Task: estimate the DFT (r2SCAN) result for a neutral Mg-on-Y antisite (MgY) in Ir1 Mg3 Pt2 Y3 (space group P31m, no. 157) (27-atom supercell).
Answer: mean radial shift ⟨Δr⟩ of the defect's first neighbours (negative if inward) -0.029 Å and maximum displacement of a host atom from its unrelaxed position 0.111 Å

Task: estimate the DFT (r2SCAN) result for a neutral In-on-Y antisite (InY) (8-fold site) in In4 Sc1 Y3 (space group P4/mmm, no. 123) (32-atom supercell).
Answer: mean radial shift ⟨Δr⟩ of the defect's first neighbours (negative if inward) 0.002 Å and maximum displacement of a host atom from its unrelaxed position 0.142 Å

Task: estimate the DFT (r2SCAN) result for a neutral Mg-on-La antisite (MgLa) (site 2 of 2) in La2 Mg1 Y1 (space group I-4m2, no. 119) (36-atom supercell).
Answer: mean radial shift ⟨Δr⟩ of the defect's first neighbours (negative if inward) -0.044 Å and maximum displacement of a host atom from its unrelaxed position 0.139 Å

Task: estimate the DFT (r2SCAN) result for a neutral Al-on-In antisite in InAl5P2As4 (space group P3m1) (48-atom cell).
Answer: mean radial shift ⟨Δr⟩ of the defect's first neighbours (negative if inward) -0.134 Å and maximum displacement of a host atom from its unrelaxed position 0.164 Å

Q: What does DFT (r2SCAN) give for a neutral vacancy on the Ni sublattice (VNi) (site 1 of 2) in I1 Li1 Ni2 O6 (space group R3, no. 146) (40-atom supercell)?
A: The mean radial shift ⟨Δr⟩ of the defect's first neighbours (negative if inward) is 0.095 Å and the maximum displacement of a host atom from its unrelaxed position is 0.381 Å.

Q: What does r2SCAN+D3(BJ) give for a neutral vacancy on the I sublattice (VI) in I3 Zr1 (space group P-31m, no. 162) (24-atom supercell)?
A: The mean radial shift ⟨Δr⟩ of the defect's first neighbours (negative if inward) is 0.157 Å and the maximum displacement of a host atom from its unrelaxed position is 0.211 Å.

Task: estimate the DFT (PBEsol) result for a neutral Sr vacancy in SrHOI (space group C2/m) (32-atom cell).
Answer: mean radial shift ⟨Δr⟩ of the defect's first neighbours (negative if inward) 0.576 Å and maximum displacement of a host atom from its unrelaxed position 0.700 Å

Q: What does DFT (r2SCAN) give for a neutral vacancy on the N sublattice (VN) (next to 1 Mo and 3 W) in Al1 Mo2 N4 W1 (space group P3m1, no. 156) (32-atom supercell)?
A: The mean radial shift ⟨Δr⟩ of the defect's first neighbours (negative if inward) is -0.004 Å and the maximum displacement of a host atom from its unrelaxed position is 0.204 Å.

Q: What does r2SCAN+rVV10 give for a neutral S-on-Te antisite (STe) in ordered PtSSe0.5Te0.5 (space group P2/m, no. 10) (24-atom supercell)?
A: The mean radial shift ⟨Δr⟩ of the defect's first neighbours (negative if inward) is -0.077 Å and the maximum displacement of a host atom from its unrelaxed position is 0.198 Å.

Q: What does DFT (r2SCAN) give for a neutral vacancy on the Sc sublattice (VSc) in Cu4 In2 Sc1 Ti1 (space group P4/mmm, no. 123) (32-atom supercell)?
A: The mean radial shift ⟨Δr⟩ of the defect's first neighbours (negative if inward) is -0.035 Å and the maximum displacement of a host atom from its unrelaxed position is 0.044 Å.

Task: estimate the DFT (r2SCAN) result for a neutral vacancy on the P sublattice (VP) in B1 Co2 La1 P1 (space group I4mm, no. 107) (25-atom supercell).
Answer: mean radial shift ⟨Δr⟩ of the defect's first neighbours (negative if inward) 0.004 Å and maximum displacement of a host atom from its unrelaxed position 0.066 Å

Task: estimate the DFT (r2SCAN) result for a neutral vacancy on the Al sublattice (VAl) in Al1 Ir2 Mn2 Ti2 Zn1 (space group P-4m2, no. 115) (32-atom supercell) (remark: doubtful).
Answer: mean radial shift ⟨Δr⟩ of the defect's first neighbours (negative if inward) -0.196 Å and maximum displacement of a host atom from its unrelaxed position 0.429 Å

Task: estimate the DFT (r2SCAN) result for a neutral vacancy on the As sublattice (VAs) (next to 1 As and 3 Pt) in As8 Au1 Pt3 (space group R-3, no. 148) (24-atom supercell).
Answer: mean radial shift ⟨Δr⟩ of the defect's first neighbours (negative if inward) -0.044 Å and maximum displacement of a host atom from its unrelaxed position 0.304 Å

Q: What does DFT (r2SCAN) give for a neutral vacancy on the Mn sublattice (VMn) in Cl6 K4 Mn1 (space group Im-3m, no. 229) (44-atom supercell)?
A: The mean radial shift ⟨Δr⟩ of the defect's first neighbours (negative if inward) is 0.546 Å and the maximum displacement of a host atom from its unrelaxed position is 0.546 Å.

Task: estimate the DFT (r2SCAN) result for a neutral In-on-Ca antisite in Ca3Pd2In3Ge (space group P31m) (27-atom cell).
Answer: mean radial shift ⟨Δr⟩ of the defect's first neighbours (negative if inward) -0.073 Å and maximum displacement of a host atom from its unrelaxed position 0.208 Å

Q: What does DFT (r2SCAN) give for a neutral Li vacancy in LiCNS (space group Pnma) (32-atom cell)?
A: The mean radial shift ⟨Δr⟩ of the defect's first neighbours (negative if inward) is 0.238 Å and the maximum displacement of a host atom from its unrelaxed position is 0.275 Å.